According to DFT-r2SCAN, Mo2O7V2 (P-1) has a max. atomic moment of 1.29 Bohr magnetons, a Js of 0.40 T, an absolute value of the spin polarization at EF of 74 % and an energy by which FM order is favored over the best competing order of 10 meV per magnetic atom.